Computed values

When the (10-11) surface of covellite CuS in P63/mmc (ending in CuS over Cu) is calculated with r2SCAN, the isotropic surface stress f (tensile positive) is 1.0 N/m.
We ran r2SCAN on a monoclinic La₅Ru₂(001) slab in C2/c, No. 15 (outermost layer half a layer of La, subsurface La and La) and found that its isotropic surface stress f (tensile positive) is 0.7 N/m.
We ran r2SCAN on the (10-10) surface of Nb2AlC MAX phase in P63/mmc (ending in half a plane of C over Nb2Al) and found that its isotropic surface stress f (tensile positive) is 0.8 N/m.
We ran r2SCAN on a hexagonal ZnO(10-10) slab in P6₃mc, No. 186 (outermost layer half a layer of ZnO, subsurface ZnO) and found that its isotropic surface stress f (tensile positive) is -1.2 N/m.
When a CrB-type YSi(001) slab in Cmcm, No. 63 (outermost layer YSi, subsurface YSi) is calculated with r2SCAN, the isotropic surface stress f (tensile positive) is 2.2 N/m.
We ran r2SCAN on a tetragonal Ba₂RhO₄(101) slab in I4/mmm, No. 139 (outermost layer half a layer of O, subsurface Ba) and found that its isotropic surface stress f (tensile positive) is 1.6 N/m.
When a monoclinic C₁₆H₁₄N₂O₄Pb(110) slab in C2/c, No. 15 (outermost layer half a layer of H, subsurface H) is calculated with r2SCAN+rVV10, the isotropic surface stress f (tensile positive) is 0.1 N/m.
We ran r2SCAN on the (103) surface of U2O2Te in I4/mmm (ending in O over U) and found that its isotropic surface stress f (tensile positive) is 1.2 N/m.
When the (201) surface of Tm2Cu2In in P4/mbm (ending in Cu over Tm) is calculated with r2SCAN, the isotropic surface stress f (tensile positive) is 0.8 N/m.
We ran r2SCAN on a tetragonal SmOs₄B₄(001) slab in P4₂/n, No. 86 (outermost layer Os₂B₂, subsurface Sm) and found that its isotropic surface stress f (tensile positive) is 2.6 N/m.
When a B20 MnSi(100) slab in P2₁3, No. 198 (outermost layer MnSi, subsurface MnSi) is calculated with r2SCAN, the isotropic surface stress f (tensile positive) is 1.7 N/m.
We ran r2SCAN on a cubic Mo₃Al₂C(110) slab in P4₁32, No. 213 (outermost layer 2 Mo, subsurface 2 Al) and found that its isotropic surface stress f (tensile positive) is 1.2 N/m.
When a tetragonal Ta₃Ge(100) slab in P4₂/n, No. 86 (outermost layer Ta, subsurface Ge and Ta) is calculated with r2SCAN, the isotropic surface stress f (tensile positive) is 1.5 N/m.
When a tetragonal Ba₉In₄(001) slab in I4/m, No. 87 (outermost layer Ba₉In₄, subsurface Ba₉In₄) is calculated with r2SCAN, the isotropic surface stress f (tensile positive) is 0.3 N/m.
We ran r2SCAN+rVV10 on an orthorhombic BaSm₂S₄(100) slab in Pnma, No. 62 (outermost layer Ba, subsurface S) (remark: 4f levels left out) and found that its isotropic surface stress f (tensile positive) is 0.0 N/m.
When a tetragonal Cd₂SeS(001) slab in I-42d, No. 122 (outermost layer half a layer of Cd, subsurface SeS) is calculated with r2SCAN+rVV10, the isotropic surface stress f (tensile positive) is 0.0 N/m.